Calculated properties

When monoclinic BiSb3Te6 (space group Cm) is calculated with rVV10, the lowest Γ-point phonon frequency excluding acoustic modes (imaginary reported as negative) is 35.54 cm^-1. When monoclinic CaBaH2O2At2 (space group Cm) is calculated with PET-MAD-S 1.6+D3(BJ) (machine-learned potential), the lowest Γ-point phonon frequency excluding acoustic modes (imaginary reported as negative) is 31.97 cm^-1. We ran PET-MAD-S 1.6 (machine-learned potential) on MAX-phase GaNb2C (+1.2% (11-20) biaxial strain) and found that its lowest Γ-point phonon frequency excluding acoustic modes (imaginary reported as negative) is 74.79 cm^-1. We ran r²SCAN+D3(BJ) on InGaB2N4 (space group I-42m) and found that its lowest Γ-point phonon frequency excluding acoustic modes (imaginary reported as negative) is 210.9 cm^-1, its average high-frequency dielectric constant is 5.847, its directionally averaged long-wavelength refractive index is 2.418 and its birefringence (ne − no) is 0.114. We ran r2SCAN on rhombohedral nickel carbide (Ni3C) (space group R-3c) (-1.2% (0001) biaxial strain) and found that its lowest Γ-point phonon frequency excluding acoustic modes (imaginary reported as negative) is 135.7 cm^-1. We ran HSEsol on BaMgPdCd (space group R3m) and found that its lowest Γ-point phonon frequency excluding acoustic modes (imaginary reported as negative) is 58.83 cm^-1. We ran HISS+SOC on Cu3Au-type SnPt3 ((111) plane strained biaxially by +1%, remaining dimensions unchanged) and found that its lowest Γ-point phonon frequency excluding acoustic modes (imaginary reported as negative) is 91.84 cm^-1. We ran r2SCAN on tetragonal Cu2ScLuO2Te2 (space group P4mm) (in the unit cell of LuScCu2O2Se2) and found that its lowest Γ-point phonon frequency excluding acoustic modes (imaginary reported as negative) is 75.93 cm^-1. When orthorhombic MoTa3GeP3 (space group Amm2) is calculated with PET-OMAD-S (machine-learned potential), the lowest Γ-point phonon frequency excluding acoustic modes (imaginary reported as negative) is 93.86 cm^-1. We ran HSE06+D3 on cinnabar (HgS) (space group P3221) (+2.25% shear strain between [0001] and [1-100]) and found that its lowest Γ-point phonon frequency excluding acoustic modes (imaginary reported as negative) is 32.56 cm^-1. When rhombohedral Ga4CdP4Se (space group R3m) (-1% uniaxial strain parallel to [0001]) is calculated with r2SCAN, the lowest Γ-point phonon frequency excluding acoustic modes (imaginary reported as negative) is 36.42 cm^-1, the average high-frequency dielectric constant is 8.986 and the directionally averaged long-wavelength refractive index is 2.998. When gamma-GaSe (space group R3m) (+0.8% uniaxial strain along [11-20]) is calculated with rVV10, the lowest Γ-point phonon frequency excluding acoustic modes (imaginary reported as negative) is 54.45 cm^-1. We ran sX-LDA on wurtzite CdTe (space group P63mc) (uniaxial [0001] strain of +1%, laterally clamped) and found that its lowest Γ-point phonon frequency excluding acoustic modes (imaginary reported as negative) is 30.45 cm^-1. We ran HSE06 on Sc2ZrS4 (space group Cmmm) and found that its lowest Γ-point phonon frequency excluding acoustic modes (imaginary reported as negative) is 114.8 cm^-1. When trigonal intermetallic Ni2AuSn2 (space group P3m1) is calculated with PBEsol, the lowest Γ-point phonon frequency excluding acoustic modes (imaginary reported as negative) is 64.04 cm^-1. When orthorhombic In2Sc4AsTe (space group Cmmm) is calculated with PET-OMat-S (machine-learned potential), the lowest Γ-point phonon frequency excluding acoustic modes (imaginary reported as negative) is 49.81 cm^-1.